When the (0001) surface plane of ilmenite-type zinc metatitanate (space group #148) (18.4 Å film) is calculated with r²SCAN, the average nearest-neighbor distance ⟨dNN⟩ is 1.894 Å, the film thickness measured between the outermost atomic centers is 16.55 Å and the closest atom–atom distance is 1.852 Å.

When the (11-20) surface of Li2TaNbO6 (space group R-3) (10.4 Å film) is calculated with GGA-PBE, the average nearest-neighbor distance ⟨dNN⟩ is 1.905 Å, the film thickness measured between the outermost atomic centers is 10.15 Å and the closest atom–atom distance is 1.776 Å.

When the (11-20) surface plane of ScRbO2 (space group #194) (4.9 Å film) is calculated with GGA-PBE, the average nearest-neighbor distance ⟨dNN⟩ is 2.204 Å, the film thickness measured between the outermost atomic centers is 4.795 Å and the closest atom–atom distance is 1.995 Å.

When the (010) surface plane of ordered Ta0.5Nb0.5P2 (space group #8) (6.5 Å film) is calculated with GGA-PBEsol, the average nearest-neighbor distance ⟨dNN⟩ is 2.376 Å, the film thickness measured between the outermost atomic centers is 4.911 Å and the closest atom–atom distance is 2.169 Å.

When the (100) surface plane of Ni4WTi (space group #12) (15.4 Å film) is calculated with GGA-PBEsol, the average nearest-neighbor distance ⟨dNN⟩ is 2.508 Å, the film thickness measured between the outermost atomic centers is 14.09 Å and the closest atom–atom distance is 2.493 Å.

We ran GGA-PBEsol on the (100) surface plane of AlNaGe (space group #129) (8.3 Å film) and found that its average nearest-neighbor distance ⟨dNN⟩ is 2.724 Å, its film thickness measured between the outermost atomic centers is 6.254 Å and its closest atom–atom distance is 2.476 Å.

When the (0001) surface of SnO2 (space group P3221) (8.5 Å film) is calculated with GGA-PBE, the average nearest-neighbor distance ⟨dNN⟩ is 1.976 Å, the film thickness measured between the outermost atomic centers is 6.115 Å and the closest atom–atom distance is 1.940 Å.

When the (100) surface plane of Ga5P2As2Sb (space group #119) (6.0 Å film) is calculated with GGA-PBEsol, the average nearest-neighbor distance ⟨dNN⟩ is 2.418 Å, the film thickness measured between the outermost atomic centers is 4.885 Å and the closest atom–atom distance is 2.336 Å.

We ran GGA-PBE on the (010) surface plane of Ni3Pd2Co (space group #38) (5.6 Å film) and found that its average nearest-neighbor distance ⟨dNN⟩ is 2.455 Å, its film thickness measured between the outermost atomic centers is 3.965 Å and its closest atom–atom distance is 2.352 Å.

We ran GGA-PBE on the (11-20) surface plane of InBP2 (space group #156) (7.3 Å film) and found that its average nearest-neighbor distance ⟨dNN⟩ is 2.100 Å, its film thickness measured between the outermost atomic centers is 6.396 Å and its closest atom–atom distance is 1.910 Å.

When the (11-20) surface plane of CSi3 (space group #156) (10.1 Å film) is calculated with GGA-PBEsol, the average nearest-neighbor distance ⟨dNN⟩ is 1.999 Å, the film thickness measured between the outermost atomic centers is 9.955 Å and the closest atom–atom distance is 1.826 Å.

When the (001) surface plane of η-Sn4Au (space group #68) (9.8 Å film) is calculated with GGA-PBEsol, the average nearest-neighbor distance ⟨dNN⟩ is 2.774 Å, the film thickness measured between the outermost atomic centers is 8.722 Å and the closest atom–atom distance is 2.722 Å.